First-principles data

Crystal; Symmetry; System; Theory; Remark; Result
InGaAlAs3; Imm2; (010) surface, 8.3 Å film; GGA-PBEsol; -; E_vac − E_CBM 4.02 eV
W2Se3Te; C2/m; sheet, 2 layers; DFT-LDA; -; E_vac − E_CBM 3.63 eV
hexagonal W3Ru3AlSi2; P-62m, no. 189; -; GGA-PBE; -; V/N 14.6 Å3/atom
monoclinic CoNiGeSi; P21, no. 4; -; GGA-PBE; -; "length of lattice vector a 4.565 Å; cell length b 4.589 Å; unit-cell edge length c 4.583 Å; ρ 7.552 g/cm³; nearest-neighbor distance averaged over all atoms 2.358 Å; interaxial angle β in the conventional cell 90.91 degrees"
Heusler FeCo2In; Fm-3m, no. 225; -; GGA-PBE; doubtful; "mean density of states in a window of roughly ±0.2 eV centred on EF 0.315 states/eV per atom; spin polarization near the Fermi level 30.00 %"
zircon-type HfSiO4 (110) surface; -; t_film = 9.2 Å; DFT-LDA; -; "nearest-neighbor distance averaged over all atoms 1.705 Å; vertical distance between the film's topmost and bottommost nuclei 8.783 Å; shortest interatomic distance d_min 1.612 Å"
CaZnF4; Cmmm; (010) surface, 7.1 Å film; vdW-DF-cx; -; theoretical direct gap Eg,dir 5.247 eV
NiSi; Pmmn; (010) surface, 11.4 Å film; DFT-LDA; -; mean density of states in a window of roughly ±0.2 eV centred on EF 0.362 states/eV per atom
rhombohedral In5PAs3Sb (11-20) surface; R3m, no. 160; t_film = 8.7 Å; GGA-PBEsol; -; IP 4.89 eV
orthorhombic HfTa2Ge2Si4 (001) surface; C222, no. 21; t_film = 13.4 Å; optB86b-vdW; -; vacuum work function 4.42 eV
In2PAs; R3m; (11-20) surface, 6.3 Å film; GGA-PBEsol; -; IP 5.06 eV
NaHS; P21/m; (001) surface, 11.6 Å film; r2SCAN meta-GGA; -; E_vac − E_CBM 1.50 eV